Calculated properties

gas-phase reaction SiH3(NSi2H6) → SiH2 + disilazane, NSi2H6: disilylamido
functional: transition-state theory on PBE0-D3(BJ)
remark: not checked against measurements; the saddle lies below the separated products
lg(k∞/s⁻¹) at T = 200 °C: -17.8
lg(k∞/s⁻¹) at T = 300 °C: -12.3
lg(k∞/s⁻¹) at T = 400 °C: -8.4

gas-phase reaction BCl2(OtBu) → BCl2(OH) + Me2C=CH2
functional: transition-state theory on ωB97M(2)//PBE0-D3(BJ)
remark: not checked against measurements
lg(k∞/s⁻¹) at T = 200 °C: -7.7
lg(k∞/s⁻¹) at T = 300 °C: -3.8
lg(k∞/s⁻¹) at T = 400 °C: -1.1

the gas-phase reaction Mo(NEt2)6 → Mo(NHEt)(NEt2)5 + C2H4
functional: transition-state theory on ωB97M(2)//PBE0-D3(BJ)
remark: not checked against measurements; the program warned about an electronic state; a species has a lower, rearranged form
lg(k∞/s⁻¹) at T = 200 °C: -16.7
lg(k∞/s⁻¹) at T = 300 °C: -11.4
lg(k∞/s⁻¹) at T = 400 °C: -7.6

the gas-phase reaction BH2(OtBu) → BH2(OH) + Me2C=CH2
functional: transition-state theory on CCSD(T)//PBE0-D3(BJ)
remark: not checked against measurements
lg(k∞/s⁻¹) at T = 200 °C: -12.7
lg(k∞/s⁻¹) at T = 300 °C: -8.0
lg(k∞/s⁻¹) at T = 400 °C: -4.7

gas-phase reaction B(vinyl)Cl2 → BHCl2 + C2H2
functional: transition-state theory on CCSD(T)//PBE0-D3(BJ)
remark: not checked against measurements
lg(k∞/s⁻¹) at T = 200 °C: -15.2
lg(k∞/s⁻¹) at T = 300 °C: -10.2
lg(k∞/s⁻¹) at T = 400 °C: -6.7

gas-phase reaction BMe2(OEt) → BMe2(OH) + C2H4
functional: transition-state theory on r2SCAN-D4//PBE0-D3(BJ)
remark: not checked against measurements
lg(k∞/s⁻¹) at T = 200 °C: -13.7
lg(k∞/s⁻¹) at T = 300 °C: -8.9
lg(k∞/s⁻¹) at T = 400 °C: -5.5

the gas-phase reaction HfCl3(NiPr2) → HfHCl3 + iPrN=CMe2
functional: transition-state theory on PBE0-D3(BJ)
remark: not checked against measurements; the saddle lies below the separated products
lg(k∞/s⁻¹) at T = 200 °C: -5.8
lg(k∞/s⁻¹) at T = 300 °C: -2.4
lg(k∞/s⁻¹) at T = 400 °C: 0.0

the gas-phase reaction GaH2(SH) → GaH + H2S
functional: transition-state theory on PBE0-D3(BJ)
remark: not checked against measurements
lg(k∞/s⁻¹) at T = 200 °C: -10.6
lg(k∞/s⁻¹) at T = 300 °C: -6.3
lg(k∞/s⁻¹) at T = 400 °C: -3.3